First-principles data

[r2SCAN meta-GGA] Li5Ag(PO4)2 (space group Pm): density = 3.32 g/cm³, energy above competing phases = 24 meV/atom, cohesive energy = 4.85 eV/atom
[r2SCAN meta-GGA] MgRu2O6 (space group P42/mnm): density = 5.60 g/cm³, energy above competing phases = -67 meV/atom, cohesive energy = 5.01 eV/atom
[r2SCAN meta-GGA] Sr4Ga7Al3Ge13 (space group P-43n): density = 5.09 g/cm³, energy above competing phases = 35 meV/atom, cohesive energy = 3.58 eV/atom, states at Fermi level = 0.47 per eV per atom
[r2SCAN meta-GGA] CdSc2O4 (space group Fd-3m): density = 4.86 g/cm³, energy above competing phases = 1 meV/atom, cohesive energy = 6.03 eV/atom
[r2SCAN meta-GGA] Ca3Bi2O6 (space group P21/c): density = 5.60 g/cm³, energy above competing phases = 127 meV/atom, cohesive energy = 4.75 eV/atom
[r2SCAN meta-GGA] TaC (tantalum monocarbide) (space group I41md): density = 13.98 g/cm³, cohesive energy = 8.07 eV/atom, states at Fermi level = 0.328 per eV per atom; vs measured: TaC (Fm-3m): cohesive energy = 391 kcal/mol, or 8.48 eV per atom; TaC (cubic, Fm-3m): density = 14.5 g/cm³ (293 K)
[r²SCAN+rVV10] AlB2-type BaGa2 (space group P6/mmm): density = 5.40 g/cm³, energy above competing phases = -44 meV/atom, cohesive energy = 3.34 eV/atom, states at Fermi level = 0.63 per eV per atom
[r2SCAN meta-GGA] Nd3Dy3Pb2C2 (space group R-3m): density = 8.97 g/cm³, energy above competing phases = 7 meV/atom, states at Fermi level = 0.44 per eV per atom
[DFT (PBEsol)] LiCaSc8B8O3N3 (space group P3m1): density = 3.83 g/cm³, energy above competing phases = 59 meV/atom, states at Fermi level = 0.14 per eV per atom
[r2SCAN meta-GGA] YRhSn (space group P-62m): density = 8.20 g/cm³, energy above competing phases = -52 meV/atom, cohesive energy = 5.21 eV/atom, states at Fermi level = 0.55 per eV per atom
[r2SCAN meta-GGA] Na4Pt2O (space group I4/mmm): density = 7.47 g/cm³, energy above competing phases = 132 meV/atom, cohesive energy = 3.28 eV/atom, states at Fermi level = 0.25 per eV per atom
[r²SCAN+rVV10] NaMo3Tc3Te3Se5 (space group R3): density = 6.89 g/cm³, energy above competing phases = 23 meV/atom, cohesive energy = 4.59 eV/atom
[r²SCAN+D3] NaBaAsTe3 (space group P-3): density = 4.83 g/cm³, energy above competing phases = 73 meV/atom
[r²SCAN+rVV10] ScZr2Ti3CuTe2 (space group Amm2): density = 6.59 g/cm³, energy above competing phases = 28 meV/atom, cohesive energy = 5.03 eV/atom, states at Fermi level = 0.72 per eV per atom
[r²SCAN+rVV10] BaBe11As2P6 (space group I-4m2): density = 3.25 g/cm³, cohesive energy = 4.04 eV/atom, states at Fermi level = 0.005 per eV per atom
[r2SCAN meta-GGA] KAg3Au2 (space group Cmmm): density = 9.76 g/cm³, cohesive energy = 2.85 eV/atom, states at Fermi level = 0.254 per eV per atom
[r²SCAN+rVV10] Rb3Li4Mg4H5F10 (space group Amm2): density = 3.22 g/cm³, energy above competing phases = 39 meV/atom, cohesive energy = 3.85 eV/atom
[r2SCAN meta-GGA] Be2SiS4 (space group I-4): density = 2.44 g/cm³, energy above competing phases = 56 meV/atom, cohesive energy = 4.41 eV/atom
[r²SCAN+rVV10] NaSbSeS (space group Cc): density = 4.05 g/cm³, cohesive energy = 3.18 eV/atom
[r²SCAN+rVV10] La2TeBr2 (space group R-3m): density = 5.49 g/cm³, energy above competing phases = 37 meV/atom, cohesive energy = 4.73 eV/atom, states at Fermi level = 0.45 per eV per atom
[r2SCAN meta-GGA] YAgZnTe3 (space group R3m): density = 5.79 g/cm³, energy above competing phases = 24 meV/atom, cohesive energy = 3.44 eV/atom
[rev-vdW-DF2] β-arsenic(III) telluride, no spin: density = 6.26 g/cm³; vs measured: As2Te3 (monoclinic, C2/m): density = 6.25 g/cm³
[r2SCAN meta-GGA] Cs4CdGa12Sb6P4 (space group R-3): density = 5.43 g/cm³, energy above competing phases = 45 meV/atom, cohesive energy = 2.84 eV/atom
[r²SCAN+U] NiTe2O5 (space group C2/c): density = 5.80 g/cm³, energy above competing phases = 60 meV/atom; vs measured: NiTe2O5 (Pnma): density = 5.71 g/cm³ (single crystal)
[r²SCAN+rVV10] CdZnInOF5 (space group Pca21): density = 6.14 g/cm³, energy above competing phases = 33 meV/atom, cohesive energy = 3.91 eV/atom
[r²SCAN+rVV10] NaCu3S3 (space group P63/mmc): density = 4.31 g/cm³, energy above competing phases = 46 meV/atom, cohesive energy = 3.74 eV/atom, states at Fermi level = 0.69 per eV per atom
[r2SCAN meta-GGA] GdAgTi2O6 (space group Pmc21): density = 6.67 g/cm³, energy above competing phases = 1 meV/atom, cohesive energy = 6.33 eV/atom
[r2SCAN meta-GGA] LaIr4Ge3P9 (space group R3): density = 8.38 g/cm³, energy above competing phases = -1 meV/atom, cohesive energy = 5.19 eV/atom
[DFT (PBEsol)] Y5Sn2Te5 (space group I4/mmm): density = 6.45 g/cm³, energy above competing phases = 22 meV/atom, states at Fermi level = 0.35 per eV per atom
[r2SCAN meta-GGA] Sr2Pt (space group I4/mcm): density = 6.31 g/cm³, energy above competing phases = 82 meV/atom, cohesive energy = 3.72 eV/atom, states at Fermi level = 0.38 per eV per atom
[r²SCAN+rVV10] SnGeTeSe (space group Pmn21): density = 5.92 g/cm³, energy above competing phases = 31 meV/atom, cohesive energy = 3.41 eV/atom
[r²SCAN+rVV10] PbSe4 (space group P212121): density = 6.04 g/cm³, energy above competing phases = 40 meV/atom, cohesive energy = 3.01 eV/atom